Computed values

formula & symmetry & system & functional & remark & result \\
\hline
IGZO (InGaZnO$_{4}$) & #10 & (H$_{i}$ + Sn$_{Ga}$) complex, ordered cation arrangement, net magnetization 1 μB (q = +1), 0 μB (q = 0), local-minimum rather than ground-state structure for q = +1 & DFT-HSE06 & one charge is never the lowest (negative U); the pair isn't bound at some charges & transition level above valence band (+1/0) 1.27 eV; transition level below conduction band (+1/0) 1.75 eV \\
amorphous SiO$_{2}$ with 4.1 OH/nm² & - & reaction O-H* + Ru(EtCp)2 → O-Ru(EtCp)* + EtCpH (Ru(EtCp)2 = bis(ethylcyclopentadienyl)ruthenium) at a full inhibitor layer of hexamethyldisilazane (bound by SiMe3(NHSiMe3) + H* → SiC3H9* + SiC3H11N; 2.8 per nm²), 1.45 nm² periodic slab, gas held at 10 Pa & transition-state theory on HSE06-D3(BJ)//r²SCAN+rVV10 & not checked against measurements; from a constrained structure, not a true saddle; one patch of a glass that a learned potential made; the slab has a lower form; with estimated vibrations & log10 of the rate constant of the reaction from the adsorbed state in s⁻¹ (250 °C) -45.0 \\